Simulation summary

Calculations on B3NP2 [Imm2, #44] (uniaxially strained by -3% along [010]) with PBEsol on HSE06 bands+SOC (remark: doubtful) yield a μp at room temperature (isotropic average) of 720.4 cm²/Vs and a μp (⊥ stress, avg., 300 K) of 1035 cm²/Vs.

Calculations on Al2PSb [R3m] with PBEsol on HSE06 bands+SOC (remark: doubtful) yield a μp at room temperature (isotropic average) of 636.9 cm²/Vs, a mobility of holes parallel to the basal plane at room temperature of 892.2 cm²/Vs, a mobility of holes in the c direction at room temperature of 126.2 cm²/Vs, a mean mobility of holes parallel to the strained plane at room temperature of 892.2 cm²/Vs and a hole mobility perpendicular to the strained plane at room temperature of 126.2 cm²/Vs.

Calculations on KScSe2 [P-3m1] with PBEsol on HSE06 bands+SOC yield a μp at room temperature (isotropic average) of 45.72 cm²/Vs, a mobility of holes parallel to the basal plane at room temperature of 63.34 cm²/Vs and a mobility of holes in the c direction at room temperature of 10.49 cm²/Vs.

Calculations on r-BN [R3m] (+1% biaxial strain in the (0001) plane) with PBEsol on HSE06 bands+SOC yield a μp at room temperature (isotropic average) of 136.3 cm²/Vs, a mean mobility of holes parallel to the strained plane at room temperature of 190.7 cm²/Vs and a hole mobility perpendicular to the strained plane at room temperature of 27.73 cm²/Vs. In the lab, unstrained BN (cubic, F-43m) shows a hole mobility of 500 cm²/(V s) (300 K).